Simulation summary

Task: estimate the r²SCAN result for an additional copper atom in the amorphous Ru₄₆W₂₈N₂₆ matrix (initially placed in the largest voids and relaxed, averaged over sites) (remark: not checked against measurements; a learned potential made the glass; the glass settled further at some sites).
Answer: dissolution energy relative to bulk Cu 0.36 eV